Calculated properties

With r2SCAN on HSE06 geometries, we obtain for the (N_O–In_Hf) defect complex in monoclinic hafnium dioxide (charge +3, spin 1/2, on the O site with 3 Hf at a mean 2.08 Å, about C1 symmetry, nucleus: O with 1 N at 1.34 Å, 2 Hf at 2.23 to 2.50 Å and 1 In at 2.25 Å, 1.34 Å from the atom with the most spin) a ¹⁷O quadrupole coupling constant of -11.3 MHz and an atomic spin population (Voronoi partitioning) of 0.169 electrons.
Calculations on the (Oᵢ–Ti_Zr) defect complex in monoclinic zirconium oxide (charge -1, spin 1/2, about C1 symmetry, nucleus: O with 3 Zr at 2.06 to 2.12 Å, 4.46 Å from the atom with the most spin) with r2SCAN on HSE06 geometries (remark: this charge is never the stable one) yield a ¹⁷O quadrupole coupling constant of -0.65 MHz and an atomic spin population (Voronoi partitioning) of 0.023 electrons.
Calculations on Co on Al's site in alpha-Al2O3 in R-3c (charge +1, spin 1/2, about C3 symmetry, nucleus: O with 1 Co at 1.86 Å and 3 Al at 1.88 to 2.04 Å, 1.86 Å from the atom with the most spin, mean of 3 alike) with r2SCAN on HSE06 geometries yield a ¹⁷O quadrupole coupling constant of -5.54 MHz and an atomic spin population (Voronoi partitioning) of 0.033 electrons.